Task: estimate the DFT-LDA result for Sr$_{3}$SeTe$_{2}$ [P-3m1].
Answer: directional harmonic mean hole mass ⟨1/m$_{h}$*⟩⁻¹ 0.353 m₀, G$_{H}$ 25.74 GPa, Young's modulus (Voigt–Reuss–Hill average) 64.27 GPa, elastic constant C$_{11}$ 74.60 GPa and elastic constant C$_{12}$ 21.93 GPa

Q: What does HSE06 hybrid DFT give for magnesium metaborate [Cccm] (remark: doubtful)?
A: The directional harmonic mean hole mass ⟨1/m$_{h}$*⟩⁻¹ is 1.078 m₀.

Q: What does r2SCAN meta-GGA give for Sr$_{2}$Mg$_{3}$O$_{5}$ [Immm] (remark: doubtful)?
A: The directional harmonic mean hole mass ⟨1/m$_{h}$*⟩⁻¹ is 3.328 m₀.

Q: What does DFT (PBEsol) give for Cu2ZnTiS2Se2 [Fmm2]?
A: The directional harmonic mean hole mass ⟨1/m$_{h}$*⟩⁻¹ is 0.802 m₀, the G$_{H}$ is 17.48 GPa, the Young's modulus (Voigt–Reuss–Hill average) is 48.87 GPa, the isotropic Poisson ratio (VRH) is 0.398 and the longitudinal wave velocity of the polycrystalline aggregate is 4.605 km s⁻¹.

Q: What does SCAN+rVV10 give for ordered Mg$_{0.5}$Zn$_{0.5}$Se [I-42d]?
A: The directional harmonic mean hole mass ⟨1/m$_{h}$*⟩⁻¹ is 0.410 m₀.

Task: estimate the PBEsol+D3 result for Li2Be2PAs [P4mm].
Answer: directional harmonic mean hole mass ⟨1/m$_{h}$*⟩⁻¹ 0.315 m₀

Q: What does DFT-LDA give for BeZnS$_{2}$ [Pmn2$_{1}$] (remark: doubtful)?
A: The directional harmonic mean hole mass ⟨1/m$_{h}$*⟩⁻¹ is 0.686 m₀.

Q: What does r²SCAN+D3(BJ) give for ScAlF6 [Fm-3m] (remark: doubtful)?
A: The directional harmonic mean hole mass ⟨1/m$_{h}$*⟩⁻¹ is 2.986 m₀.

Task: estimate the DFT (PBEsol) result for NaAgTe [P4/nmm].
Answer: directional harmonic mean hole mass ⟨1/m$_{h}$*⟩⁻¹ 0.153 m₀, G$_{H}$ 12.94 GPa, Young's modulus (Voigt–Reuss–Hill average) 34.34 GPa, elastic constant C$_{11}$ 64.61 GPa and elastic constant C$_{12}$ 10.90 GPa

Task: estimate the TASK result for lithium aluminum disulfide [I-42d].
Answer: directional harmonic mean hole mass ⟨1/m$_{h}$*⟩⁻¹ 0.850 m₀

Q: What does r2SCAN meta-GGA give for CaAl$_{2}$Te$_{2}$Se$_{2}$ [Pnc2] (remark: doubtful)?
A: The directional harmonic mean hole mass ⟨1/m$_{h}$*⟩⁻¹ is 0.752 m₀.

Q: What does r2SCAN meta-GGA give for CaCdV$_{2}$O$_{7}$ [C2] (remark: doubtful)?
A: The directional harmonic mean hole mass ⟨1/m$_{h}$*⟩⁻¹ is 3.289 m₀.